Calculated properties

Calculations on Zn2MgCuSe4 (space group I-42m) with r²SCAN yield an elastic stiffness constant C11 of 70.2 GPa, an elastic stiffness constant C12 of 57.1 GPa, an elastic stiffness constant C13 of 55.0 GPa, an elastic stiffness constant C33 of 77.5 GPa, an elastic stiffness constant C44 of 25.0 GPa and an elastic stiffness constant C66 of 21.5 GPa.

Calculations on Pt7YSb2P2 (space group I4/mmm) with r²SCAN yield a R at λ = 450 nm of 59 %, a R at λ = 550 nm of 60 %, a R at λ = 633 nm of 57 % and a R at λ = 650 nm of 57 %.